Calculated properties

When an O atom (bonded to 1 Ga and 2 Zn; 3.28 Å from the defect) at an O vacancy holding one H (charge +1; as H on metal; the missing O was bonded to 3 Ga and 1 Zn; nearest metals Ga at 1.7 Å, Ga at 2.1 Å, Ga at 2.3 Å, Zn at 2.8 Å and Ga at 3.5 Å) in amorphous Ga-Zn oxide (Ga:Zn = 5:1) is calculated with LAK on r²SCAN geometries (remark: such values missed their lab check; a learned potential made the glass), the quadrupole coupling C_Q of ¹⁷O is 4.49 MHz.

We ran r2SCAN on an O atom (bonded to 2 In and 1 Ga; 3.83 Å from the defect) at an O vacancy (charge +2; the missing O was bonded to 1 In and 2 Ga; nearest metals Ga at 2.0 Å, Ga at 2.3 Å, In at 2.5 Å, Ga at 2.9 Å and Ga at 3.1 Å) in amorphous In-Ga-O with In:Ga = 1:2 (remark: such values missed their lab check; a learned potential made the glass) and found that its quadrupole coupling C_Q of ¹⁷O is 4.57 MHz and its field-gradient asymmetry η is 0.17.